Simulation summary

According to HSE06-D3(BJ)//r2SCAN+rVV10, the reaction Si-H* + Ru(EtCp)2 → Si-Ru(EtCp)* + EtCpH (Ru(EtCp)2 = bis(ethylcyclopentadienyl)ruthenium) at a full inhibitor layer of (dimethylamino)trimethylsilane (bound by SiMe3(NMe2) + H* → SiC3H9* + C2H7N; 3.4 per nm²) on Si(100)-(2×1), with one OH and one H on each dimer, and every OH on the same side of the row (1.18 nm² cell) (remark: not checked against measurements; from a constrained structure, not a true saddle) has a transition-state energy (relative to the separated reactants) of 7.08 eV. According to B2GP-PLYP-D3(BJ)//ωB97X-D3(BJ), gaseous B(OH)3 (name: trihydroxyborane) (remark: not checked against measurements) has a vertical ionization energy of 12.41 eV and an adiabatic ionization energy of 11.66 eV. At the transition-state theory on RPBE with r2SCAN+rVV10's prefactor level, a lone Cu adatom on the Ni-alloyed W(110) surface, with Ni in 25% of top-layer sites (remark: not checked against measurements; the added element's arrangement is assumed) shows a rate per path of hopping in the easiest direction (25 °C) of 1e+06 s⁻¹, a rate per path of hopping in the easiest direction (100 °C) of 2e+07 s⁻¹, a rate per path of hopping in the easiest direction (250 °C) of 5.8e+08 s⁻¹ and a rate per path of hopping in the easiest direction (400 °C) of 3.8e+09 s⁻¹. At the BEEF-vdW on rescaled rev-vdW-DF2 geometries level, the C54-TiSi2(111) slab with one Rh atom substituted at the Ti site 1.0 Å below its Si-terminated surface (c > b > a cell setting) (remark: the same calculation in rev-vdW-DF2 missed its lab check on pure metals; the clean surface is partly reconstructed) shows a substitution energy (Rh taken from solid Rh, Ti returned to solid Ti) of -0.23 eV and a segregation energy (from the like site 4.7 Å deep, negative if this site is favored) of -0.97 eV. According to r2SCAN, clean Al-terminated NiAl(100) surface (CsCl-type structure) (primitive in-plane cell) has a relaxation of the top interlayer spacing (negative if it contracts) of -7.9 %. At the r2SCAN+rVV10 level, bis(ethylcyclopentadienyl)ruthenium adsorbed on a full inhibitor layer of (dimethylamino)dimethyl(octyl)silane (bound by SiMe2(nOct)(NMe2) + H* → SiC10H23* + C2H7N; 0.7 per nm²) on SiOCH, modeled as methylated amorphous SiO2 with 2.8 Si-CH3 and 1.4 OH per nm² (A = 1.45 nm² per cell) (remark: not checked against measurements; one patch of a glass that a learned potential made; the slab may have a lower form) shows a molecular adsorption energy (negative if bound) of -0.69 eV. According to PBE0-D3(BJ) on r2SCAN+rVV10 geometries, the reaction Si-CH3 + NH3 → Si-NH2 + CH4 of one molecule with one Si-CH3 bond in non-crystalline SiC hydrogenated to 42 at.% H (cell formula Si40C44H60) (attack at Si in 4-fold C coordination, breaking a typical 1.89 Å bond to C, which has 3 H and 1 Si nearest neighbors and bond angles of 104°, 109° and 122° with that bond) (remark: the glass is a bond-switching model) has a calculated gap of the cell at Γ (before the molecule comes) of 4.32 eV, a calculated gap of the cell at Γ (with the molecule beside it, before it reacts) of 4.33 eV, a calculated gap of the cell at Γ (at the transition state) of 4.30 eV and a calculated gap of the cell at Γ (in the product) of 4.32 eV. At the HSE06 on r2SCAN geometries level, a Ga atom (bonded to 5 O; to 4 O without the defect; 3.36 Å from the defect) at an O vacancy holding one H (charge -1; as H on metal; the missing O was bonded to 2 In, 1 Ga and 1 Zn; nearest metals In at 1.8 Å, In at 1.9 Å, In at 2.7 Å, In at 3.3 Å and Ga at 3.6 Å) in a-In–Ga–Zn–O with cation ratio In:Ga:Zn = 5:1:3 (remark: such values missed their lab check; a learned potential made the glass; it may ionize in a larger cell; metals trap two of the electrons, and in HSE06 such forms are almost never as stable as charge +1) shows a quadrupole coupling C_Q of ⁷¹Ga of 11.6 MHz. According to r2SCAN+rVV10, a slab model of the monoclinic Hf0.5Zr0.5O2 (110) surface (P21/c, free-standing, 10 cation layers) (layered order with Hf and Zr each on every other plane, no surface passivation) (remark: this method missed its lab check) has a change from the bulk in the spacing between cation layers 1 and 2 (counted from the face with the higher vacuum level) of -16.6 %, a change from the bulk in the spacing between cation layers 2 and 3 (counted from the face with the higher vacuum level) of 7.2 %, a change from the bulk in the spacing between cation layers 3 and 4 (counted from the face with the higher vacuum level) of -4.7 %, a change from the bulk in the spacing between cation layers 4 and 5 (counted from the face with the higher vacuum level) of 1.8 %, a change from the bulk in the spacing between cation layers 5 and 6 (counted from the face with the higher vacuum level) of -2.0 % and a change from the bulk in the spacing between cation layers 6 and 7 (counted from the face with the higher vacuum level) of 1.8 %. According to r2SCAN, an O atom (bonded to 3 In and 1 Ga; 2.36 Å from the defect) at an O vacancy (charge +2; the missing O was bonded to 3 In and 1 Ga; nearest metals Ga at 1.9 Å, In at 2.3 Å, In at 2.5 Å, In at 2.5 Å and In at 3.4 Å) in amorphous indium-gallium oxide (3:1 In:Ga) (remark: not checked against measurements; a learned potential made the glass; includes a lasting rearrangement of the glass; without the cell's charged background, about 0.2 eV higher per unit of positive charge; with the core hole its sign may differ) has an initial-state O 1s binding-energy shift (relative to its element's mean in the defect-free film) of 0.02 eV and an initial-state O 1s binding-energy shift (relative to the same atom without the defect) of -0.60 eV. At the r2SCAN level, the (101)[010] symmetric tilt grain boundary in θ-CuAl2 (remark: not checked against measurements; a lower structure of the clean boundary exists) shows a grain boundary energy of 0.232 J/m² and an excess volume per area of 0.16 Å. At the LAK on r2SCAN geometries level, an O atom (neighbours Ga at 1.94 Å (which has 5 O), Ga at 2.00 Å (4 O), Zn at 2.02 Å (5 O), Zn at 2.06 Å (5 O); 2.85 Å from the defect) at an O vacancy (charge +1; the missing O was bonded to 3 Ga; nearest metals Ga at 1.8 Å, Ga at 2.0 Å, Ga at 2.2 Å, Ga at 3.1 Å and Zn at 3.1 Å) in amorphous In-Ga-Zn oxide (In:Ga:Zn = 1:4:1) (remark: a learned potential made the glass; it may ionize in a larger cell; this form is never the stable one in HSE06) shows a net s spin on the atom (in its PAW sphere) of 0.012 electrons and a net p spin on the atom (in its PAW sphere) of 0.044 electrons. According to LDA, AlN in the wurtzite structure ((0001)-oriented film, -3% biaxial strain) (remark: not checked against measurements) has a static permittivity perpendicular to c (at fixed strain) of 7.66 and a static permittivity along c (at fixed strain) of 9.00. At the r2SCAN level, an O atom (bonded to 1 In, 1 Ga and 2 Zn; 2.99 Å from the defect) at interstitial H (charge +1; as a hydroxyl; nearest metals Ga at 2.4 Å, Zn at 2.5 Å, Zn at 2.7 Å, Zn at 2.8 Å and Ga at 3.0 Å) in a-InGaZnO4 (remark: not checked against measurements; a learned potential made the glass; without the cell's charged background, about 0.2 eV higher per unit of positive charge; with the core hole its sign may differ) shows an initial-state O 1s binding-energy shift (relative to its element's mean in the defect-free film) of 0.77 eV and an initial-state O 1s binding-energy shift (relative to the same atom without the defect) of 0.10 eV. According to r2SCAN, wurtzite AlN with Yb on 25% of the cation sites (stress-free, one quasi-random Al36Yb12N48 cell) (remark: the same calculation in r2SCAN+rVV10 missed its lab check) has an optical permittivity perpendicular to c of 4.81 and an optical permittivity along c of 4.96. According to rev-vdW-DF2, the reaction Al(CH3)3F* + TaF4* → Al(CH3)2F* + Ta(CH3)F4* on Al-terminated Al3Ta(110) (remark: the saddle is only one stage's, and another may be higher; DFT didn't follow the whole path) has a Al-C distance in the transition state (breaking bond) of 3.60 Å, a C-Ta distance in the transition state (forming bond) of 2.22 Å, a magnitude of the transition state's imaginary frequency (rigid slab) of 59 cm-1, a net Bader charge on the adsorbate in the transition state of -2.28 e and a zero-point correction to the forward barrier of 0.06 eV. According to r2SCAN-D4/SMD//B3LYP-D4 with no outer waters, the ligand-exchange equilibrium [Sc(H2O)7]³⁺ + H2PO4⁻ ⇄ [Sc(H2PO4)(H2O)5]²⁺ + 2 H2O in aqueous medium (ligand, in any protonation state: phosphate) (remark: the same calculation in ωB97M-V/SMD missed its lab check; the method's mean absolute error on like measurements is 8.8 log units) has a log10 of the binding constant at 25 °C of 11.3. At the HSE06 on r2SCAN+rVV10 geometries level, wurtzite GaN with 33.3% Lu on the cation sublattice ((0001) growth plane, -2% biaxial strain, disorder represented by a single quasi-random Ga32Lu16N48 supercell) (remark: this method missed its lab check) shows a calculated band gap (counting any defect levels) of 3.4 eV. At the r2SCAN on rescaled PBEsol geometries level, an isolated [111] nanowire with a diameter of 0.56 nm, made of cobalt metal (Co) (Fm-3m) (14-atom repeat unit) (remark: this method missed its lab check on elements' work functions) shows a work function of 4.15 eV. According to HSE06-D3//r2SCAN+rVV10, GaCl3 adsorbed on hydroxylated anatase TiO2(001), with 4.7 terminal OH per nm² (coverage 0.78 per nm², intact) (remark: not checked against measurements; the real surface's reconstruction is left out; counts from the monomer, though the vapour can be largely dimers) has an adsorption energy (negative if bound) of -1.89 eV. At the B2GP-PLYP-D3(BJ)//ωB97X-D3(BJ) level, S⁻ formation via the gas-phase ion-pair process WS + e → S⁻ + W⁺ + e (remark: not checked against measurements; a ground state's spin is unsure; spin-contaminated) shows a thermochemical threshold energy at 0 K of 10.88 eV. According to transition-state theory on HSE06-D3(BJ)//r2SCAN+rVV10, the reaction O-H* + GeCl4 → O-GeCl3* + HCl on amorphous Al2O3 with 7.2 OH per nm² (1.11 nm² cell, gas at 10 Pa) (remark: not checked against measurements; one patch of a glass that a learned potential made; the slab has a lower form) has a Arrhenius activation energy of desorption of the gaseous product (250 °C) of 0.35 eV and a log10 of the rate constant of desorption of the gaseous product in s⁻¹ (250 °C) of 11.0. According to r2SCAN+rVV10, single Mn atom on freestanding monolayer 1H-WSe2 with a V_W defect (adsorbed from above) has a Bader charge of Mn of 0.99 e, a Hirshfeld moment of Mn of 2.92 μB, a net spin moment of 1 μB, a shortest Mn-Se distance of 2.44 Å and a shortest Mn-W distance of 3.20 Å. According to r2SCAN + Boltzmann transport, fluorine adsorption system on bcc molybdenum (100) with one adsorbed atom per cell (in-plane cell area 159 Å²) (remark: this method missed its lab check; the bare face reconstructs in this cell) has a diffuseness 1 - p of electron scattering (share of drift momentum lost, 0 if specular) of 0.674, an added resistivity times thickness per surface of a thick film of 8.63 μΩ cm nm, a diffuse-scattering cross-section per defect of 6.5 Å² and a rise in resistivity times thickness over the clean surface's, scaled to one defect per nm² of 0.83 μΩ cm nm. At the r2SCAN+rVV10 level, SiH4 adsorbed on bare tetragonal SrTiO3(001), SrO-ended (coverage 0.83 per nm², intact) (remark: the real surface's reconstruction is left out) shows a net Bader charge on the adsorbate of -0.03 e and a vacuum level shift on adsorption of 1.06 eV. According to r2SCAN+rVV10, few-layer MoS2 (N = 6, stacking order AbA BcB AbA BcB AbA BcB) (sites labeled bottom to top, uppercase for anions and lowercase for cations) (remark: not checked against measurements) has a valence band maximum relative to the vacuum above (at Γ) of -5.527 eV, a share of the valence band maximum on layer 1 from the bottom of 4 %, a share of the valence band maximum on layer 2 from the bottom of 18 %, a share of the valence band maximum on layer 3 from the bottom of 29 %, a share of the valence band maximum on layer 4 from the bottom of 31 % and a share of the valence band maximum on layer 5 from the bottom of 16 %. According to HSE06, a C_{Cd} center in zinc-blende cadmium monosulfide (F-43m) has a transition level above valence band (+2/+1) of 1.13 eV, a transition level below conduction band (+2/+1) of 0.98 eV, a transition level above valence band (+1/0) of 1.70 eV and a transition level below conduction band (+1/0) of 0.40 eV. At the r2SCAN+rVV10 level, the reaction Cl* + H* → HCl(g) (recombinative desorption) at the two atoms of one dimer (Ge-Cl and Sn-H) on Ge(001)-(2×1) with all other surface sites capped by H (A = 2.56 nm² per surface cell) (remark: not checked against measurements) shows a reaction energy (to the separated products) of 1.73 eV, a reaction energy (to the adsorbed products, before desorption) of 1.43 eV and a desorption energy of the gaseous product of 0.29 eV. At the scalar-relativistic r2SCAN level, an isolated neutral Ca–Cd atom pair (pair potential normalized to the Coulomb repulsion of the bare nuclei, lowest electronic state obtained) (remark: not checked against measurements) shows a screening function (0.6 Å apart) of 0.0426, a screening function (0.7 Å apart) of 0.0287, a screening function (0.8 Å apart) of 0.0196, a screening function (0.9 Å apart) of 0.0138, a screening function (1 Å apart) of 0.0100 and a screening function (1.1 Å apart) of 0.00741. At the PBE0-D3(BJ)/SMD//B3LYP-D4 level, the aqueous cleavage of the Si-H bond of Si(OSiH3)(SiH3)(OH)-H (a cluster model of silicon with oxygen) by F⁻ (3 additional explicit water molecules, 1 M etchant, associative mechanism) (remark: this method missed its lab check) shows a Gibbs energy barrier at 25 °C (largest rise from the reactants or any minimum reached first) of 61.9 kJ/mol and a log10 of the Eyring rate per bond in s⁻¹ (25 °C, 1 mol/L of etchant) of 1.9. According to r2SCAN + T-matrix and Boltzmann transport, a Zn_{Ga} center in 3C-gallium monophosphide (charge state -1, free-carrier scattering neglected, defect concentration 1 × 10²⁰ cm⁻³, T = 300 K, RTA) (remark: this method missed its lab check on dopants that give free carriers; the defect's scattering is probably a little low) has a phonon frequency (below which 50% of the heat is carried) of 2.0 THz and a phonon mean free path (below which 50% of the heat is carried) of 790 nm. At the r2SCAN+rVV10 level, one Ne atom in CH2-bridged OSG (SiCOH) with CH2 at 25% of the bridging sites (modeled as Si32C16O48H32) (guest at the saddle point in one glass model's migration bottleneck, inside a ring with 7 Si and 7 O members, centred 2.46 Å from the nearest atom before gas insertion, tightest contact Ne to O 2.57 Å) (remark: the glass is a bond-switching model) shows a harmonic wavenumber of the guest with the glass held still (highest mode) of 190 cm-1 and a harmonic wavenumber of the guest with the glass held still (2nd highest mode) of 150 cm-1.